Simulation summary

diffusion Monte Carlo on cohesion (with LDA's fixed nodes, against r²SCAN) run on rhombohedral AlF3 finished: ΔE_coh (DMC − DFT) = 0.04 eV per atom